Simulation summary

At the DFT-r2SCAN level, GdB3O6 (space group C2/c) (at 600 K) shows an ω at 50% κ<sub>ph</sub> accumulation of 246 cm-1 and an ω at 90% κ<sub>ph</sub> accumulation of 862 cm-1.
According to DFT-r2SCAN, Ca<sub>3</sub>Si<sub>9</sub>B<sub>36</sub>C (space group R3m) (temperature: 600 K) has an ω at 50% κ<sub>ph</sub> accumulation of 106 cm-1 and an ω at 90% κ<sub>ph</sub> accumulation of 264 cm-1.
At the r2SCAN+U level, CoAs<sub>2</sub>O<sub>6</sub> (space group P-31m) (temperature: 300 K) shows an ω at 50% κ<sub>ph</sub> accumulation of 105 cm-1 and an ω at 90% κ<sub>ph</sub> accumulation of 284 cm-1.
At the r2SCAN+rVV10 level, Ga<sub>4</sub>HgSb<sub>4</sub>Te (space group R3m) (temperature: 600 K) shows an ω at 50% κ<sub>ph</sub> accumulation of 58 cm-1 and an ω at 90% κ<sub>ph</sub> accumulation of 91 cm-1.
According to r2SCAN+U, Mn<sub>5</sub>O<sub>8</sub> (space group C2/m) (temperature: 600 K) has an ω at 50% κ<sub>ph</sub> accumulation of 87 cm-1 and an ω at 90% κ<sub>ph</sub> accumulation of 272 cm-1.
At the r2SCAN+U level, MoNiO<sub>4</sub> (space group Cmcm) (temperature: 600 K) shows an ω at 50% κ<sub>ph</sub> accumulation of 68 cm-1 and an ω at 90% κ<sub>ph</sub> accumulation of 212 cm-1.
At the r2SCAN+rVV10 level, NpAgCsS<sub>3</sub> (space group Cmcm) (temperature: 300 K) shows an ω at 50% κ<sub>ph</sub> accumulation of 42 cm-1 and an ω at 90% κ<sub>ph</sub> accumulation of 100 cm-1.
According to DFT-r2SCAN, SnCa<sub>4</sub>S<sub>5</sub> (space group I4) (temperature: 600 K) has an ω at 50% κ<sub>ph</sub> accumulation of 61 cm-1 and an ω at 90% κ<sub>ph</sub> accumulation of 205 cm-1.